1. amorphous In-Ga-Zn oxide (In:Ga:Zn = 4:1:1), O atom (of a hydroxyl; neighbours In at 2.11 Å (which has 5 O), Zn at 2.12 Å (4 O), Zn at 2.42 Å (5 O); H at 0.985 Å; 0.99 Å from the defect) at interstitial H (charge -1; as a hydroxyl; nearest metals Zn at 2.3 Å, Ga at 2.5 Å, In at 2.5 Å, Zn at 2.7 Å and Ga at 2.8 Å): LAK ΔSCF on r2SCAN geometries (remark: a learned potential made the glass; it may ionize in a larger cell; metals trap two of the electrons, and in HSE06 such forms are almost never as stable as charge +1; without the cell's charged background, about 0.2 eV higher per unit of positive charge) core-electron binding energy shift ΔCEBE of O 1s from the O mean in the defect-free film 0.86 eV
2. unsupported (-201) thin film of β-phase (C2/m) Ga2O3 with a thickness of 6 cation layers, hkl for a 12.2 × 3.0 × 5.8 Å cell, ε_biax = +2%, bare: r2SCAN+rVV10 (remark: the same calculation in HSE06 missed its lab check; the k-mesh can miss a band edge) bulk-referenced ionization potential (average of the two surfaces) 8.13 eV
3. reaction SiH4* + Cl* → SiH3* + HCl* on Si-terminated NiSi2(111): optB88-vdW//rev-vdW-DF2 (remark: the same calculation in rev-vdW-DF2 missed its lab check; only an estimate, as no saddle converged) transition-state energy relative to the separately adsorbed reactants 1.44 eV
4. Gd,Ta-codoped polar orthorhombic HfO2 (Pca2₁) with 6.25% Gd and 6.25% Ta on the cation sites, fully relaxed, one Hf28Gd2Ta2O64 special quasirandom structure (SQS), single-domain, x_1 along the long axis and x_3 along P, with P referenced to fluorite: DFT-LDA (remark: not checked against measurements) elastic stiffness constant C11 415 GPa, elastic stiffness constant C22 409 GPa, elastic stiffness constant C33 388 GPa, elastic stiffness constant C23 139 GPa, elastic stiffness constant C13 133 GPa, elastic stiffness constant C12 169 GPa
5. amorphous In-Ga-Zn oxide (In:Ga:Zn = 2:1:1), H atom (of a hydroxyl; nearest O at 0.980 and 1.88 Å; its O has Ga at 2.06 Å (which has 5 O), In at 2.12 Å (5 O), Zn at 2.21 Å (4 O)) at interstitial H (charge -1; as a hydroxyl; nearest metals In at 2.5 Å, Zn at 2.6 Å, Ga at 2.6 Å, In at 2.6 Å and In at 3.0 Å): r2SCAN meta-GGA (remark: such values missed their lab check, which had only other elements; a learned potential made the glass; it may ionize in a larger cell; metals trap two of the electrons, and in HSE06 such forms are almost never as stable as charge +1; includes a lasting rearrangement of the glass) ²H quadrupole coupling constant C_Q 0.250 MHz, quadrupolar asymmetry parameter ηQ 0.01
6. 180° domain wall on the (11-20) plane in wurtzite Al0.792Sc0.208N, inversion domain boundary of armchair type, one random atomic arrangement on 240 sites, no configurational averaging: r2SCAN+rVV10 mean bond distance around Al atoms in the domain interior 1.904 angstrom, mean bond distance around Sc atoms in the domain interior 2.060 angstrom, mean bond length of Al at the wall 1.899 angstrom, mean bond length of Sc at the wall 2.054 angstrom
7. rocksalt AlN with O on 12.5% of the anion sites and compensating vacancies on 4.17% of the cation sites, unstrained Al46N42O6 supercell: r2SCAN+rVV10 volume per cation 16.30 Å3
8. amorphous SiO2 with 4.1 OH per nm², reaction O-H* + Ru(PhEt)(Et-chd) → O-Ru(PhEt)(Et-chd·H)* (Ru(PhEt)(Et-chd) = (1-ethyl-1,4-cyclohexadiene)(ethylbenzene)ruthenium) at a full inhibitor layer of (dimethylamino)trimethylsilane (bound by SiMe3(NMe2) + H* → SiC3H9* + C2H7N; 2.8 per nm²), 1.45 nm² cell, gas at 10 Pa: transition-state theory on rev-vdW-DF2//r2SCAN+rVV10 (remark: not checked against measurements; a higher saddle may lie on the way; a spectator ligand has slipped on or left its metal; an unconfirmed saddle; crowded by its periodic images; one patch of a glass that a learned potential made; the product can fall back, so it assumes a further step that takes 1 s; the slab has a lower form; with estimated vibrations) log10 of the site-normalised net rate (s⁻¹) at 150 °C, parallel reactions not considered -47.0, log10 of the site-normalised net rate (s⁻¹) at 250 °C, parallel reactions not considered -41.2, log10 of the site-normalised net rate (s⁻¹) at 350 °C, parallel reactions not considered -37.2
9. a free-standing (100) film of 5 cation layers cut from polar orthorhombic (Pca21) ZrO2, polar axis c, bare: r2SCAN+rVV10 (remark: not checked against measurements; it may have no barrier to the lower form; only metastable) surface excess stress parallel to the cell edge of length 5.06 Å (positive values indicate tension) 0.74 N/m, surface stress component perpendicular to the 5.06 Å axis (positive in tension) 0.88 N/m, magnitude of the surface shear stress along the 5.06 Å cell edge 0.03 N/m
10. gas-phase EI fragmentation SiHFI2 + e⁻ → [SiHFI]⁺ + I + 2e⁻: B2GP-PLYP-D3(BJ)//ωB97X-D3(BJ) (remark: not checked against measurements) thermochemical reaction threshold ΔE(0 K) 10.82 eV
11. N_O defect in a-In-Ga-O (In/Ga = 1/5), on a threefold O site with Ga (1.87, 1.89 Å) and In (2.13 Å) neighbors in the defect-free host, Fermi energy at the conduction band edge, with respect to ½N2 and ½O2: HISS (remark: a learned potential made the glass; not checked against measurements, and a related check on crystals missed; a single hole may be bound too weakly; one site in one model) formation energy in charge state 0 4.65 eV
12. clean (110) surface of tungsten, reaction [C8H20NSi]* + HfCp(NMe2)3 → NMe2* + [C8H20NSi]Hf(C5H5)(NMe2)2* (HfCp(NMe2)3 = (cyclopentadienyl)tris(dimethylamido)hafnium) at a full inhibitor layer of butyl(dimethylamino)dimethylsilane (bound by SiMe2(nBu)(NMe2) → SiC8H20N* + ½ H2; 2.0 per nm²), 1.48 nm² supercell, gas pressure 10 Pa: transition-state theory on r2SCAN+rVV10 (remark: not checked against measurements; a structure isn't fully relaxed; from a constrained structure, not a true saddle; the final products' energy is unknown; with estimated vibrations) log10 of the site-normalised net rate (s⁻¹) at 150 °C, parallel reactions not considered -48.3, log10 of the site-normalised net rate (s⁻¹) at 250 °C, parallel reactions not considered -40.4, log10 of the site-normalised net rate (s⁻¹) at 350 °C, parallel reactions not considered -35.1
13. Al–N bond cleavage in Al(OH)2(H2O)-NHAl(OH)2(H2O) (a cluster model of AlN) by F⁻ in aqueous solution, 3 added explicit waters, c(etchant) = 1 mol/L, via initial addition of the new group to the metal: r2SCAN-D4/SMD//B3LYP-D4 (remark: this method missed its lab check; the change with temperature is unreliable; the metal has fewer neighbors than in many solids, so may react far more easily than its film; the metal may hold too few waters; ωB97M-V's barriers on metals are below measured ones; forms with a further bridge, which can be much lower, were left out) log10 k (Eyring, per bond, k in s⁻¹, 80 °C, 1 M etchant) 5.5
14. amorphous HfO2 with 6.7×10¹⁴ OH/cm², reaction [C2H5S]* + HfCp(NMe2)3 → NMe2* + [C2H5S]Hf(C5H5)(NMe2)2 (HfCp(NMe2)3 = (cyclopentadienyl)tris(dimethylamido)hafnium) at a full inhibitor layer of ethanethiol (bound by EtSH + OH* → C2H5S* + H2O; 3.3 per nm²), less one molecule per cell,, simulation cell cross-section 1.19 nm²: ωB97M-V//r2SCAN+rVV10 (remark: not checked against measurements; one patch of a glass that a learned potential made; the separated products may be too high) reaction energy between isolated reactants and isolated products 0.27 eV
15. cyclo[C(CH(CH3)2)CHCHC(CH2)CHCH](ads) → cyclo[C(C(CH3)2)CHCHC(CH2)CHCH](ads) + H(ads) on Ru(0001): rev-vdW-DF2 breaking C-H bond distance at the TS 1.43 angstrom, imaginary frequency of the transition state (magnitude, rigid slab) 601 cm⁻¹, net adsorbate charge at the transition state from Bader analysis -0.48 e, ΔZPE‡ (forward) -0.11 eV
16. reactant complex of the gas-phase reaction HfCp2Cl2 + SiH3OH → Hf(OSiH3)Cp2Cl + HCl, singlet; second reactant: a molecular model of a lone silanol, in its smallest model; surface modeled: silica: ωB97X-D3(BJ) ΔS(298 K, 1 bar) relative to separated reactants -149.2 J/(mol K), Hirshfeld group charge Q of the atoms originating from the first reactant 0.07 e
17. a-InGaZnO (In:Ga:Zn = 1:4:1), Ga atom (bonded to 4 O at 1.81 to 1.90 Å), quenched sample no. 1, free of defects: HSE06 on r2SCAN geometries (remark: such values missed their lab check; a learned potential made the glass) C_Q(⁷¹Ga) 16.0 MHz
18. boron at the Σ3 (111) coherent twin boundary with a [1-10] tilt axis in fcc copper, interstitial solute, 1.51×10¹⁴ atoms/cm²: LAK + Landauer transport (remark: the same calculation in r2SCAN missed its lab check on pure metals' clean boundaries; the solute hardly binds there; the solute's site lies off the boundary plane; may not be converged) increase in resistance-area product over the clean boundary 0.107 fΩ m², area-normalized resistance 0.133 fΩ m², ⟨R⟩, average electron reflection probability 12.9 %, ballistic Landauer conductance per unit area 0.9722 ×10¹⁵ S/m²
19. NH3 binding to [Bi(NH3)5(H2O)2]³⁺ in water (giving [Bi(NH3)6(H2O)]³⁺ + H2O): PBE0-D3(BJ)/SMD//B3LYP-D4 with no outer waters (remark: the same calculation in ωB97M-V/SMD missed its lab check; the method's mean absolute error on like measurements is 8.8 log units) log K for binding at 25 °C 1.9
20. a-InZnO (In:Zn = 1:2), Zn atom (with a share of the trapped electrons; neighbours O at 1.99, 2.06 and 2.18 Å; nearest metal Zn at 2.65 Å; 3.79 Å from the defect) at interstitial H (charge -1; as a hydroxyl; nearest metals Zn at 2.4 Å, In at 2.4 Å, In at 2.8 Å, Zn at 3.0 Å and In at 3.0 Å): HSE06 ΔSCF on r2SCAN geometries (remark: not checked against measurements; a learned potential made the glass; it may ionize in a larger cell; metals trap two of the electrons, and in HSE06 such forms are almost never as stable as charge +1; without the cell's charged background, about 0.2 eV higher per unit of positive charge) core-electron binding energy shift ΔCEBE of Zn 2p from the Zn mean in the defect-free film 0.48 eV
21. a-InGaZnO (In:Ga:Zn = 2:3:1), Zn atom (bonded to 5 O at 1.97 to 2.28 Å), quenched sample no. 1, free of defects: r2SCAN with semicore states (remark: such values missed their lab check; a learned potential made the glass; the sign means little, as η is near 1) C_Q(⁶⁷Zn) -17.7 MHz
22. alpha-Al2O3 (space group R-3c), Fe on Al's site, charge +2, spin 3/2, about C3 symmetry, nucleus: O with 3 Al at 1.90 to 2.03 Å and 1 Fe at 1.91 Å, 1.91 Å from the atom with the most spin, mean of 3 alike: r2SCAN on HSE06 geometries (remark: in a test radical the isotropic part was over 25% off the all-electron value) ¹⁷O hyperfine coupling (Axx + Ayy + Azz)/3 -2.00 MHz, ¹⁷O axial hyperfine parameter b with A∥ = a + 2b 3.06 MHz
23. HF adsorbed on bare amorphous InGaZnO4, coverage 0.86 per nm², intact: r2SCAN+rVV10 (remark: one small patch, and a learned potential made the glass; at best metastable, as a reacted form is lower in r2SCAN+rVV10) deformation energy of the substrate 0.29 eV, distortion energy of the adsorbate, E_dist,ads 0.46 eV, ΔE_int of the deformed adsorbate and slab -1.66 eV, nonlocal dispersion contribution to the adsorption energy -0.13 eV, ΔZPVE upon adsorption 0.04 eV, highest-frequency harmonic mode of the adsorbate 1608 cm⁻¹
24. a-GaZnO (Ga:Zn = 1:2), O atom (neighbours Zn at 1.90 Å (which has 4 O), Zn at 1.92 Å (4 O), Zn at 1.95 Å (3 O), Zn at 2.07 Å (4 O); 3.65 Å from the defect) at an O vacancy holding one H (charge 0; as H on metal; the missing O was bonded to 1 Ga and 3 Zn; nearest metals Ga at 1.8 Å, Zn at 2.1 Å, Zn at 2.2 Å, Zn at 3.0 Å and Ga at 3.3 Å): LAK on r2SCAN geometries (remark: a learned potential made the glass; this form is never the stable one in HSE06) integrated s spin density within the atom's PAW sphere 0.004 electrons, p-projected spin density integrated over the atomic PAW sphere 0.045 electrons
25. gaseous 4-methylamino-3-penten-2-one (Hacnac), C atom (bonded to 3 H and C; C-C 1.51 Å), isolated molecular species: r2SCAN+rVV10 internuclear distance of the carbon-hydrogen bond 1.09 angstrom
26. a-InGaZnO (In:Ga:Zn = 3:1:2), O atom (neighbours Zn at 1.79 Å (which has 3 O), In at 2.06 Å (5 O), In at 2.06 Å (5 O); 3.19 Å from the defect) at an O vacancy (charge +2; the missing O was bonded to 2 In, 1 Ga and 1 Zn; nearest metals In at 2.1 Å, In at 2.3 Å, Ga at 2.4 Å, Zn at 2.9 Å and Ga at 3.3 Å): r2SCAN with a full core hole (remark: such values missed their lab check; a learned potential made the glass; includes a lasting rearrangement of the glass) O K-edge XANES onset shift (same atom, with defect minus without) 0.06 eV, shift in the center of gravity of the O K-edge absorption relative to the same atom without the defect 0.25 eV
27. gas-phase reaction TaH3Cp2 → TaH2Cp2 + H: a collision-limit estimate on PBE0-D3(BJ) with Lindemann falloff (remark: not checked against measurements) upper-limit log10 k (k in s⁻¹) at 300 °C with 100 Pa of N2 as bath gas -6.6
28. additional iridium atom in the amorphous SiO2 matrix, energetically preferred site of each cell, arithmetic mean over cells: r2SCAN meta-GGA (remark: not checked against measurements; a learned potential made the glass; inside a band) (+2/+3) CTL above the VBM -0.60 eV
29. additional antimony atom in the amorphous Al2O3 matrix, net charge -1, mean of per-cell minimum-energy sites: r2SCAN meta-GGA (remark: a learned potential made the glass) net atomic charge of Sb from Bader analysis -0.65 e, total magnetic moment 0 Bohr magnetons
30. a-GaZnO (Ga:Zn = 2:1), O atom (bonded to 1 Ga and 2 Zn; 3.25 Å from the defect) at an O vacancy (charge +2; the missing O was bonded to 1 Ga and 2 Zn; nearest metals Ga at 1.9 Å, Zn at 2.9 Å, Ga at 2.9 Å, Zn at 3.0 Å and Zn at 3.1 Å): LAK on r2SCAN geometries (remark: such values missed their lab check; a learned potential made the glass) NQCC C_Q for ¹⁷O 3.58 MHz
31. Rh(cyclo[CH2CH2CHCHCH2CHCHCH]) adspecies on the (211) surface of rhodium: rev-vdW-DF2 net QTAIM charge on the adsorbate 0.02 e, work-function difference between the surface with and without the adsorbate, one adsorbate per 1.07 nm² -1.00 eV, harmonic ν_max of the adsorbate 3026 cm⁻¹
32. the second transition state in the aqueous cleavage of the Si-N bond of Si(OH)3-NH2 (a cluster model of silicon nitride) by H3PO4, 4 further explicit waters, etchant at 1 mol/L, associative path; at this point: Si-N breaks: B3LYP-D4/C-PCM d(Si–N) for the bond to the leaving group 2.659 angstrom, modulus of the imaginary frequency ωi 92 cm⁻¹